First-principles data

Li<sub>4</sub>O (P2<sub>1</sub>/m) by DFT-r2SCAN => computed band gap 0.0 eV
wurtzite-derived Mg2SbN3 (Cmc21), (010) surface by DFT-r2SCAN => surface energy 1.5 J/m2
Cu<sub>2</sub>InGaS<sub>4</sub> (I-4) by DFT-r2SCAN => compression modulus 79 GPa
CaSc<sub>2</sub>O<sub>4</sub> (110) surface (Cmcm) by DFT-r2SCAN => surface energy 1.4 J/m2
Co<sub>2</sub>Ni<sub>3</sub>In (P-3m1) by DFT-r2SCAN (remark: the magnetic order is undecided) => highest magnetic moment on any atom 2.09 Bohr magnetons, saturation magnetic polarisation J<sub>s</sub> 0.77 T, magnitude of the spin polarisation of the Fermi-level density of states 55 %, E(lowest non-FM order) − E(FM) 0.0 meV per magnetic atom
Be<sub>3</sub>WN<sub>4</sub> (Pmc2<sub>1</sub>) by DFT-r2SCAN => magnetic moment per atom 0.0 μ_B/atom
Ta<sub>2</sub>Zn<sub>4</sub>N (P6<sub>3</sub>/mmc) by DFT-r2SCAN => D<sub>calc</sub> 10.72 g/cm³, formation energy ΔE<sub>cp</sub> relative to the most competing phases 130 meV per atom, cohesive energy 4.14 eV per atom, D(E<sub>F</sub>) 0.21 per eV per atom
NiGaS<sub>2</sub> (I2<sub>1</sub>2<sub>1</sub>2<sub>1</sub>), double counting: fixed, bands: pbesol, kelvin: 600 by PBEsol+DMFT at 600 K with a fixed double counting, paramagnetic => DMFT-calculated electronic gap of the paramagnet 1.1 eV, largest PM-state long-lived site magnetic moment along one axis calculated with DMFT 0.91 Bohr magnetons, max. local √⟨m_z²⟩ (DMFT) 1.04 Bohr magnetons
Mn2AlC (R-3m), double counting: fixed, bands: r2scan, kelvin: 300 by r2SCAN+DMFT at 300 K with a fixed double counting, paramagnetic => DMFT-calculated electronic gap of the paramagnet 0.0 eV, largest PM-state long-lived site magnetic moment along one axis calculated with DMFT 0.51 Bohr magnetons, max. local √⟨m_z²⟩ (DMFT) 2.08 Bohr magnetons
ZrRuP<sub>2</sub> (Pbcn) by r2SCAN+rVV10 => magnetic moment per atom 0.0 μ_B/atom
SrCu<sub>2</sub>F<sub>6</sub> (C2/c) by r2SCAN+rVV10 => D<sub>calc</sub> 4.67 g/cm³, formation energy ΔE<sub>cp</sub> relative to the most competing phases 9 meV per atom, cohesive energy 4.39 eV per atom
AgMn<sub>2</sub>AlTe<sub>4</sub> (10-2) surface (C2) by r2SCAN+rVV10 => surface energy 0.6 J/m2